Computed values

Compound & Symmetry & System & Method & Remark & Result & measured \\
\hline
HfPdZn4 & P4/mmm & (101) surface, 11.5 Å film & DFT-LDA & - & computed E_gap 0.0 eV & - \\
CoNbGe2 (cobalt niobium germanide) & P4/nmm & (100)-oriented surface, t_film = 9.2 Å & HSE & - & work function Φ 4.5 eV & - \\
Pt2PdIn4 intermetallic & R-3m & (10-11)-oriented surface, t_film = 3.6 Å & DFT-LDA & - & computed E_gap 0.0 eV & - \\
HgZn2S2Se(11-20) surface & R3m & t_film = 7.9 Å & HISS & - & electron affinity 3.8 eV & - \\
Ti2PtNiAl2 intermetallic & P-6m2 & (11-20)-oriented surface, t_film = 6.5 Å & MACE-MPA-0 (machine-learned potential) & - & surface formation energy 1.8 J m-2 & - \\
YPd3Ga4 & P4/mmm & Ag substituting for Pd (8-fold site), 16.7% Ag & optB86b-vdW & - & density of states N(E) averaged over approximately EF ± 0.4 eV 0.465 states/eV per atom & - \\
Ba2Rh intermetallic & P-3m1 & - & GGA-PBEsol & - & formation energy per atom -0.1 eV atom⁻¹ & - \\
rammelsbergite (NiAs2) & Pnnm & (100) surface, 4.7 Å film & PET-OMat-S (machine-learned potential) & - & surface formation energy 1.2 J m-2 & - \\
ZrTi6Ge4 (zirconium titanium germanide) & R-3m & (0001)-oriented surface, t_film = 21.1 Å & PET-OMat-S (machine-learned potential) & - & surface formation energy 1.7 J m-2 & - \\
HfSe2 (hafnium selenide) & R-3m & atomically thin sheet, 1L & HSE12 & - & computed E_gap 1.6 eV & bulk HfSe2 (P-3m1): band gap 1.1 eV \\
NiAs-type PdTe(10-10) surface & - & t_film = 7.2 Å & HSE & doubtful & work function Φ 4.9 eV & - \\
marcasite-type RuN2 & - & W_Ru defect, 1/8 substitution & GGA-PBEsol & - & energy of substitution -0.6 eV & - \\